Calculated properties

α-cristobalite SiO2(101) with a single-silanol density of 4.9 nm⁻², band of the Si-O stretch of OH bonded to Si (mixed with the bend of OH bonded to Si; motion of the slab's own bonds; 5 modes per cell) at the reacting site before the step O-SiMe3* + ZrCl4 → O-ZrCl3* + SiMe3Cl (earlier: SiMe3(NMe2) binds at O-H and loses NMe2 as HNMe2), supercell cross-section 1.6 nm² / rev-vdW-DF2 (remark: such values missed their lab check in r2SCAN+rVV10) / intensity-weighted ⟨ν̃_harm⟩: 895 cm-1